PBE+D3(BJ) gives ordered Al₁.₂₅In₀.₇₅NP in Cm (remark: doubtful: it includes the strain energy of another functional's geometry) a mixing enthalpy with respect to Pmc21 In₂NP and Pmc21 Al₂NP of 73.61 meV/atom.